Computed values

| Formula | Space group | Case | Method | Remark | Result |
|---|---|---|---|---|---|
| tetragonal Cd2InVAs4 | No. 82 | Tl substituting for Cd (Tl(Cd)) (site 2 of 2), 1 in 8 | PBE | doubtful: the moment doesn't fit the electron count, so bands are partly filled on this k-mesh | total spin moment m_s of the cell 0.704 μB; largest single-site spin moment (m_max) 0.238 μB |
| trigonal InAlCO(11-20) surface | No. 156 | 5.1 Å film | PBE | - | mean density of states in a window of roughly ±0.2 eV centred on E_F 0.332 states/eV per atom |
| rhombohedral CuFe(11-20) surface | No. 166 | 8.7 Å film | PBE | - | calculated VBM–CBM gap 0.00 eV |
| SnS2 | - | freestanding sheet | PBE0@PBE | - | ionization potential 7.75 eV |